DFT results

a-InGaZnO4, O atom (bonded to 2 In, 1 Ga and 1 Zn; 2.71 Å from the defect) at an O vacancy holding one H (charge -1; as H on metal; the missing O was bonded to 1 In, 1 Ga and 2 Zn; nearest metals Zn at 1.9 Å, Zn at 2.1 Å, In at 2.7 Å, Ga at 2.7 Å and Zn at 3.1 Å) / r²SCAN (remark: such values missed their lab check; a learned potential made the glass; metals trap two of the electrons, and in HSE06 such forms are almost never as stable as charge +1) / ¹⁷O C_Q: -1.23 MHz / EFG tensor asymmetry: 0.35